Calculated properties

VZrCrRu (space group P4mm), on the lattice of TaZrCrRu | MACE-MPA-0 (machine-learned potential) | lowest optical-branch frequency at the BZ center (negative for an imaginary mode) 74.31 1/cm
S1 Se1 Si1 (space group C2/m), -4.5% biaxial strain in the (001) plane | r²SCAN+D3(BJ) | lowest optical-branch frequency at the BZ center (negative for an imaginary mode) 66.22 1/cm